{"compound": "InGa2TiBr6", "space_group": "P-1", "method": "r2SCAN+U+rVV10 shifted to the HSE06 gap", "long-wavelength index of refraction": 2.65, "optical dielectric constant": 7.00, "refractive index n (λ = 589 nm)": 2.88, "optical birefringence (λ → ∞)": 0.532, "refractive-index anisotropy at 589 nm": 0.678, "direct-transition absorption onset at α = 1 × 10⁴ cm⁻¹ [eV]": 1.52}
{"compound": "monoclinic Np2Tl3NaS6", "space_group": "C2/m, no. 12", "method": "r2SCAN+rVV10 shifted to the HSE06 gap", "long-wavelength index of refraction": 2.66, "optical dielectric constant": 7.07, "refractive index n (λ = 589 nm)": 2.99, "optical birefringence (λ → ∞)": 0.208, "refractive-index anisotropy at 589 nm": 0.278, "direct-transition absorption onset at α = 1 × 10⁴ cm⁻¹ [eV]": 1.90}